Computed values

Task: estimate the r²SCAN result for Pd5AgTe8 [F-43m, cubic].
Answer: ΔE_f -0.28 eV per atom

Task: estimate the r²SCAN, calibrated result for Be2Sn2As3P [C2] (element: Sn).
Answer: ¹¹⁹Sn Mössbauer isomer shift 1.76 mm/s

Task: estimate the r²SCAN+rVV10 result for the Re2MoTi(211) surface [Fm-3m, cubic].
Answer: work function 4.23 eV

Q: What does r²SCAN give for the (310) surface of ZnSc2Se4 [Fd-3m]?
A: The surface formation energy is 0.64 J m-2.

Q: What does HSE06+D3 give for B4 MgS (treated as non-magnetic)?
A: The calculated band gap is 4.72 eV.

Task: estimate the r²SCAN result for Hf3CBi [Cmcm].
Answer: shear elastic modulus 54 GPa and elastic modulus 142 GPa

Q: What does r²SCAN give for the (0001) surface of Zr6O [P-31m]?
A: The work function is 4.02 eV.

Q: What does r²SCAN+rVV10 give for double perovskite NbAlCa2O6?
A: The shear elastic modulus is 112 GPa and the elastic modulus is 282 GPa.

Q: What does r²SCAN give for Zn3LuN3 [P63/mmc, hexagonal]?
A: The shear elastic modulus is 92 GPa and the elastic modulus is 232 GPa.

Q: What does HSE06 give for ordered AlSb0.125As0.875 [F-43m, cubic]?
A: The calculated band gap is 1.64 eV.

Q: What does r²SCAN give for Ga2SrBr6 [R3, rhombohedral]?
A: The bulk modulus B is 4 GPa.

Task: estimate the r²SCAN result for Sc5Sb3S [P63/mcm, hexagonal].
Answer: maximum on-site magnetic moment 0.18 μ_B, J_s 0.00 T, Fermi-level spin polarization magnitude 0.00 % and FM stabilisation energy against the most favourable competing order -4 meV per magnetic atom

Task: estimate the r²SCAN+rVV10 result for CaTl2Se2 [Ibam, orthorhombic].
Answer: density 6.41 g/cm^3, energy relative to the most stable decomposition products 217 meV per atom and E_coh per atom 3.44 eV per atom

Q: What does r²SCAN give for the CuNiSc(101) surface [Imma, orthorhombic] (treated as non-magnetic)?
A: The surface formation energy is 1.76 J m-2.

Q: What does r²SCAN give for La2Pd3In4 [Pnma]?
A: The total magnetic moment per atom is 0.00 Bohr magnetons per atom.

Task: estimate the r²SCAN result for TiZr6N8 [Fm-3m, cubic].
Answer: total magnetic moment per atom 0.00 Bohr magnetons per atom

Task: estimate the r²SCAN result for AcB6 [Pm-3m, cubic].
Answer: total magnetic moment per atom 0.00 Bohr magnetons per atom

Task: estimate the r²SCAN result for GaCdCuS3 [P-4, tetragonal].
Answer: density 4.58 g/cm^3, energy relative to the most stable decomposition products 25 meV per atom and E_coh per atom 3.50 eV per atom

Q: What does HSE06, on the structure from r²SCAN+U+rVV10, of the electrons alone, at long wavelengths give for CuB4O7 [Cmcm]?
A: The index of refraction calculated with HSE06 is 1.799 and the birefringence at the HSE06 level is 0.087.

Task: estimate the HSE06 result for Sc2CaS4 [Pnma, orthorhombic].
Answer: calculated minimum direct band gap 2.22 eV

Q: What does r²SCAN give for PdErSi [Pmmn, orthorhombic]?
A: The bulk modulus B is 125 GPa.

Q: What does r²SCAN give for RuIn2 [Fddd]?
A: The ΔE_f is -0.03 eV per atom.

Q: What does r²SCAN give for the Th5C4F(201) surface [C2/m, monoclinic]?
A: The work function is 2.25 eV.

Q: What does r²SCAN+D4 give for BiSb3Te6 [R3m, rhombohedral]?
A: The ΔE_f is -0.16 eV per atom.